Simulation summary

ωB97M-V/SMD//B3LYP-D4 run on aqueous Si(OSiH3)2(O⁻)-OSiH3, before any attack on the bond shown by the dash (remark: continuum solvation is poor at so high a charge) finished: Si-O Wiberg bond order (bond to the leaving group) = 0.65, IAO charge on the central Si atom = 1.85 e, leaving-oxygen IAO charge = -1.03 e, HOMO energy level (E_HOMO) = -9.798 eV, lowest virtual orbital energy εL (possibly a diffuse state) = 0.889 eV
ωB97M-V/SMD//B3LYP-D4 run on third transition state of the Si-O bond rupture mechanism in the wet etching of SiO2 by aqueous HF2⁻ (cluster model SiF3-OSiH3), 2 further explicit waters, etchant at 1 mol/L, associative path; at this point: 2 H transfers finished: Si-O Wiberg bond order (bond to the leaving group) = 0.56, IAO charge on the central Si atom = 1.98 e, leaving-oxygen IAO charge = -1.04 e
ωB97M-V/SMD//B3LYP-D4 run on second transition state in the aqueous cleavage of the Si-O bond of Si(OH)3-OTi(OH)3 (a cluster model of a silicate of Ti) by H3PO4, 3 further explicit waters, etchant at 1 mol/L, associative path; at this point: Si-O breaks finished: Si-O Wiberg bond order (bond to the leaving group) = 0.34, IAO charge on the central Si atom = 1.88 e, leaving-oxygen IAO charge = -0.62 e
ωB97M-V/SMD//B3LYP-D4 run on second intermediate in the aqueous cleavage of the Si-O bond of SiF3-OSn(OH)3 (a cluster model of a silicate of Sn) by H3PO4, 3 further explicit waters, etchant at 1 mol/L, associative path; at this point: adduct finished: Si-O Wiberg bond order (bond to the leaving group) = 0.50, IAO charge on the central Si atom = 2.04 e, leaving-oxygen IAO charge = -0.84 e
ωB97M-V/SMD//B3LYP-D4 run on first intermediate in the aqueous cleavage of the Si-O bond of Si-OH at a bridgehead of the cage Si(OSiH2O)3SiH (a cluster model of SiO2) by water, 3 further explicit waters, in pure water, associative path; at this point: adduct finished: Si-O Wiberg bond order (bond to the leaving group) = 0.71, IAO charge on the central Si atom = 1.87 e, leaving-oxygen IAO charge = -0.87 e
ωB97M-V/SMD//B3LYP-D4 run on the second intermediate in the aqueous cleavage of the Si-O bond of Si(OH)2F-OH by H3PO4 with H3O⁺, 3 further explicit waters, etchant at 1 mol/L, its parts already together, associative path; at this point: adduct finished: Si-O Wiberg bond order (bond to the leaving group) = 0.71, IAO charge on the central Si atom = 1.96 e, leaving-oxygen IAO charge = -0.87 e
ωB97M-V/SMD//B3LYP-D4 run on second transition state in the aqueous cleavage of the Si-O bond of Si(OH)3-OC2H5 (a cluster model of deposited SiO2) by HF, 3 further explicit waters, etchant at 1 mol/L, associative path; at this point: 2 H transfers finished: Si-O Wiberg bond order (bond to the leaving group) = 0.53, IAO charge on the central Si atom = 1.90 e, leaving-oxygen IAO charge = -0.72 e